Simulation summary

When atomic F adsorbed on W(110) is calculated with rev-vdW-DF2, the change in zero-point vibrational energy (ZPVE) upon adsorption is 0.04 eV, the q_Bader(ads) is -0.71 e, the adsorption-induced work function change at a coverage of one adsorbate per 1.14 nm² is 0.06 eV and the highest harmonic wavenumber of the adsorbate is 398 1/cm.

We ran rev-vdW-DF2 on CH3 adsorbed on Si-terminated ZrSi2(021) (axes c < a < b) and found that its change in zero-point vibrational energy (ZPVE) upon adsorption is 0.15 eV, its q_Bader(ads) is -0.67 e, its adsorption-induced work function change at a coverage of one adsorbate per 0.92 nm² is -0.37 eV and its highest harmonic wavenumber of the adsorbate is 3025 1/cm.

We ran rev-vdW-DF2 on Al(C₂H₅)₂(CH₃)/Al₃Ti(110) (Al-terminated) (remark: some starts fell apart, so it may be short-lived) and found that its change in zero-point vibrational energy (ZPVE) upon adsorption is 0.01 eV, its q_Bader(ads) is -1.15 e, its adsorption-induced work function change at a coverage of one adsorbate per 1.4 nm² is -0.33 eV and its highest harmonic wavenumber of the adsorbate is 2997 1/cm.

When SiCl₃CH₃* on Si-terminated TiSi₂(021) (C49 phase, cell with a < c < b) is calculated with rev-vdW-DF2, the change in zero-point vibrational energy (ZPVE) upon adsorption is 0.01 eV, the q_Bader(ads) is -0.05 e, the adsorption-induced work function change at a coverage of one adsorbate per 1.36 nm² is 0.04 eV and the highest harmonic wavenumber of the adsorbate is 3035 1/cm.